Computed values

formula	method	remark	result
P-4m2 InGaAs2(100) [zincblende (110)] grown on Pnnm CaCl2(110)	r2SCAN+rVV10 with HSE06 band edges	-	band offset VBM(InGaAs2) − VBM(CaCl2) 3.41 eV; band offset CBM(InGaAs2) − CBM(CaCl2) -3.08 eV
I-42d CuAlS2(110) on I-42d ZnGeP2(110)	r2SCAN+rVV10 with HSE06 band edges	not checked against measurements	band offset VBM(CuAlS2) − VBM(ZnGeP2) -0.74 eV; band offset CBM(CuAlS2) − CBM(ZnGeP2) 0.53 eV
Pnma Ca2Ge(001) grown on P4/nmm LaSF(001)	r2SCAN+rVV10 with HSE06 band edges	-	band offset VBM(Ca2Ge) − VBM(LaSF) 2.71 eV; band offset CBM(Ca2Ge) − CBM(LaSF) 1.05 eV
P-4m2 Ga2AsP(100) [zincblende (110)] grown on Pnma Ca3SiO(100)	r2SCAN+rVV10 with HSE06 band edges	-	band offset VBM(Ga2AsP) − VBM(Ca3SiO) -0.61 eV; band offset CBM(Ga2AsP) − CBM(Ca3SiO) 0.60 eV
P4/nmm LaOF(100) grown on Pbam Ca2SnO4(010)	r2SCAN+rVV10 with HSE06 band edges	-	band offset VBM(LaOF) − VBM(Ca2SnO4) 0.60 eV; band offset CBM(LaOF) − CBM(Ca2SnO4) 2.52 eV
P-31m SrSb2O6(10-12) on P2/c YTaO4(001)	r2SCAN+rVV10 with HSE06 band edges	-	band offset VBM(SrSb2O6) − VBM(YTaO4) -0.94 eV; band offset CBM(SrSb2O6) − CBM(YTaO4) -1.71 eV
P-4m2 InGaP2(100) [zincblende (110)] on I-42d AgAlSe2(101)	r2SCAN+rVV10 with HSE06 band edges	-	band offset VBM(InGaP2) − VBM(AgAlSe2) 0.42 eV; band offset CBM(InGaP2) − CBM(AgAlSe2) -0.11 eV
P-3m1 Pr2O2Se(01-11) grown on P4/nmm AgLaOS(103)	r2SCAN+rVV10 with HSE06 band edges	4f levels left out	band offset VBM(Pr2O2Se) − VBM(AgLaOS) 0.23 eV; band offset CBM(Pr2O2Se) − CBM(AgLaOS) 0.84 eV
R3m InSe(0001) grown on P-3m1 CaZn2P2(0001)	r2SCAN+rVV10 with HSE06 band edges	-	band offset VBM(InSe) − VBM(CaZn2P2) -1.41 eV; band offset CBM(InSe) − CBM(CaZn2P2) -1.79 eV
Fm-3m NaI(110) on R-3m Ba3V2O8(01-12)	r2SCAN+rVV10 with HSE06 band edges	-	band offset VBM(NaI) − VBM(Ba3V2O8) 1.29 eV; band offset CBM(NaI) − CBM(Ba3V2O8) 0.42 eV
P-3m1 ZrSe2(0001) grown on F-43m YPtSb(110)	r2SCAN+rVV10 with HSE06 band edges	-	band offset VBM(ZrSe2) − VBM(YPtSb) -0.75 eV; band offset CBM(ZrSe2) − CBM(YPtSb) -0.55 eV
F-43m CuBr(100) grown on F-43m ZnSe(100), coincidence cell 2	HSE06	not checked against measurements	band offset VBM(CuBr) − VBM(ZnSe) 0.90 eV; band offset CBM(CuBr) − CBM(ZnSe) 0.73 eV
P-4m2 Ga2AsP(100) [zincblende (110)] grown on F-43m ZnSe(110)	r2SCAN+rVV10 with HSE06 band edges	not checked against measurements	band offset VBM(Ga2AsP) − VBM(ZnSe) 0.78 eV; band offset CBM(Ga2AsP) − CBM(ZnSe) 0.20 eV
F-43m AlAs(100) on I-42d ZnSnP2(100), fit 2	r2SCAN+rVV10 with HSE06 band edges	not checked against measurements	band offset VBM(AlAs) − VBM(ZnSnP2) -0.20 eV; band offset CBM(AlAs) − CBM(ZnSnP2) 0.06 eV
Pnnm RuSb2(101) grown on P2/c GdTaO4(11-1)	r2SCAN+rVV10 with HSE06 band edges	4f levels left out	band offset VBM(RuSb2) − VBM(GdTaO4) 3.50 eV; band offset CBM(RuSb2) − CBM(GdTaO4) -1.58 eV
I-42d ZnSnP2(110) grown on P-4m2 Ga2AsP(100) [zincblende (110)]	r2SCAN+rVV10	not checked against measurements	band offset VBM(ZnSnP2) − VBM(Ga2AsP) -0.10 eV; band offset CBM(ZnSnP2) − CBM(Ga2AsP) -0.20 eV
P-4m2 InGaP2(112) [zincblende (110)] grown on P-4m2 Ga2AsP(112) [zincblende (110)], coincidence cell 2	r2SCAN+rVV10 with dielectric-dependent hybrid r2SCAN band edges	not checked against measurements	band offset VBM(InGaP2) − VBM(Ga2AsP) -0.17 eV; band offset CBM(InGaP2) − CBM(Ga2AsP) -0.11 eV
Pnma YCrO3(001) grown on P-4m2 Ga2AsP(100) [zincblende (110)]	r2SCAN+rVV10 with HSE06 band edges	-	band offset VBM(YCrO3) − VBM(Ga2AsP) -1.87 eV; band offset CBM(YCrO3) − CBM(Ga2AsP) 0.80 eV
Cmce LaOS(201) on F-43m GaSb(110)	r2SCAN+rVV10 with HSE06 band edges	-	band offset VBM(LaOS) − VBM(GaSb) -1.30 eV; band offset CBM(LaOS) − CBM(GaSb) 0.60 eV
F-43m CdTe(111)B grown on P-3m1 BaMg2Sb2(0001)	r2SCAN+rVV10 with HSE06 band edges	-	band offset VBM(CdTe) − VBM(BaMg2Sb2) -0.46 eV; band offset CBM(CdTe) − CBM(BaMg2Sb2) -0.33 eV
R-3m Ba2PCl(10-14) on F-43m InAs(110)	r2SCAN+rVV10 with HSE06 band edges	-	band offset VBM(Ba2PCl) − VBM(InAs) -0.60 eV; band offset CBM(Ba2PCl) − CBM(InAs) 0.92 eV
P2/c InTaO4(010) grown on P6_3mc ZnO(10-10)	r2SCAN+rVV10 with HSE06 band edges	-	band offset VBM(InTaO4) − VBM(ZnO) -1.26 eV; band offset CBM(InTaO4) − CBM(ZnO) 1.57 eV
I-42d ZnSnSb2(110) grown on Pmc2_1 ScAlN2(100) [wurtzite (11-20)]	r2SCAN+rVV10 with HSE06 band edges	-	band offset VBM(ZnSnSb2) − VBM(ScAlN2) 2.02 eV; band offset CBM(ZnSnSb2) − CBM(ScAlN2) -1.83 eV
F-43m AlAs(110) grown on P-4m2 InGaP2(100) [zincblende (110)], coincidence cell 2	r2SCAN+rVV10	not checked against measurements	band offset VBM(AlAs) − VBM(InGaP2) -0.21 eV; band offset CBM(AlAs) − CBM(InGaP2) 0.08 eV